Calculated properties

With optB86b-vdW on r²SCAN geometries, we obtain for calcium replacing titanium (Ca_{Ti}) in hexagonal pentatitanium trisilicide (P6₃/mcm) (lowest-energy inequivalent site) (remark: not checked against measurements) a solution energy of Ca relative to bulk Ca and bulk Ti of 1.81 eV.

Calculations on cobalt interstitial in amorphous Al₃O₃N (for q = 0, averaged over cells with only the lowest-energy site of each counted) with DFT (r2SCAN) (remark: not checked against measurements; a learned potential made the glass) yield a solution energy relative to bulk Co of 2.69 eV and a solution energy with a gas-phase Co atom as reference of -1.94 eV.

With optB86b-vdW on r²SCAN geometries, we obtain for sodium at an interstitial site (Naᵢ) in trigonal ditungsten carbide (P3̄1m) (remark: not checked against measurements) a solution energy of Na relative to bulk Na of 6.16 eV.

With PBE0-D3(BJ) on r²SCAN+rVV10 geometries, we obtain for one triplet O2 molecule in a-HfO₂ (most favorable site in one cell, center to nearest glass atom 2.2 Å before insertion, shortest contact after insertion 2.45 Å for O–O) (remark: not checked against measurements; a learned potential made the glass; the search can miss sites where the gas takes an electron or reacts) a solution energy (relative to the free gas, negative if bound) of 1.26 eV.